- Heusler Pd2HfAl (Fm-3m): RPBE volume 17 Å³/atom